Crystal	Symmetry	System	Functional	Remark	Result	measured
La$_3$Sn$_7$ deposited on InP(001)	-	-	r²SCAN with HSE06 band edges	this method failed its lab check	Schottky barrier to the conduction band -0.21 eV; Schottky barrier to the valence band 1.55 eV	-
orthorhombic AlGaN$_2$(010) [wurtzite (10-10)]/trigonal Nd$_2$O$_2$Se(01$\bar{1}$1) interface	-	-	r²SCAN+rVV10	-	ideal work of separation (W$_{sep}$) 1.02 J m-2; shortest film–substrate distance 1.87 Å; interface dipole (ID) 0.34 eV	-
C15 MgCu$_2$(110)/monoclinic NbSe$_3$(001) interface	-	-	r²SCAN+rVV10	-	ideal work of separation (W$_{sep}$) 1.58 J m-2; shortest film–substrate distance 2.32 Å; Φ(MgCu$_2$) − Φ(NbSe$_3$) -1.22 eV	-
C2/m TaSb2(001) on C2/m Ni3Sn4(20-1)	-	-	r²SCAN+rVV10	-	ideal work of separation (W$_{sep}$) 2.50 J m-2; shortest film–substrate distance 2.47 Å; Φ(TaSb$_2$) − Φ(Ni$_3$Sn$_4$) -0.61 eV	-
orthorhombic Sr$_2$Ge(100)/X$_1$-La$_2$SiO$_5$(10$\bar{1}$) interface	-	-	r²SCAN+rVV10	-	ideal work of separation (W$_{sep}$) 0.84 J m-2; shortest film–substrate distance 2.40 Å; interface dipole (ID) -0.34 eV	-
Al(111) on a corundum-type Al$_2$O$_3$(0001) substrate	-	-	r²SCAN+rVV10	-	interfacial spacing d 2.19 Å	-
TaMoN deposited on Si(110)	-	-	DFT-r2SCAN	-	interfacial energy per unit area (γ$_{int}$) 0.33 J m-2	-
antimony selenide	Pnma, orthorhombic	-	DFT-HSE06	-	calculated spin-orbit-corrected bandgap E$_g$ 1.34 eV	band gap 1.2 eV (orthorhombic, 0 K, approximate)
substitutional Be on Ge or Si sites at the Si$_{0.75}$Ge$_{0.25}$/Si(001) interface	-	1.69×10¹⁴ atoms/cm²	DFT-r2SCAN	the alloy is an ordered stand-in	site energy w.r.t. the main interface site (substitutional, bulk-like Si) 0.29 eV; energy at the substitutional site in the sixth Si atomic layer relative to the main interface site 0.28 eV; E(Si site, 3rd atomic layer of Si) − E(main interface site) 0.25 eV; energy difference ΔE for Si-site substitution in the first Si atomic layer, measured from the main interface site 0.20 eV; energy change on moving the impurity from the main interface site to the Si site in the first atomic layer of Si$_{0.75}$Ge$_{0.25}$ 0.07 eV; E$_{rel}$ (Ge site, Si$_{0.75}$Ge$_{0.25}$ atomic layer 2, main interface site = 0) 0.08 eV	-
MoS2 on Mo0.75W0.25Se2	-	-	HSE06 with r²SCAN's spin-orbit shift	-	calculated energy gap of Mo$_{0.75}$W$_{0.25}$Se$_2$ 1.776 eV; calculated energy gap of MoS$_2$ 2.074 eV	-
AlAs0.375Sb0.625/In0.5625Al0.4375As on AlAs0.375Sb0.625(001)	-	-	HSE06 + SOC	-	conduction band lineup (In$_{0.5625}$Al$_{0.4375}$As measured from AlAs$_{0.375}$Sb$_{0.625}$) -0.571 eV; valence band lineup (AlAs$_{0.375}$Sb$_{0.625}$ measured from In$_{0.5625}$Al$_{0.4375}$As) 0.236 eV; calculated energy gap of AlAs$_{0.375}$Sb$_{0.625}$ 1.489 eV; calculated energy gap of In$_{0.5625}$Al$_{0.4375}$As 1.154 eV	-
a-Ti$_{0.7}$Ta$_{0.3}$O$_{1.56}$N$_{0.39}$/GaN stack	-	-	dielectric-dependent PBE0	a learned potential made the glass	calculated E$_g$,ins 3.763 eV	-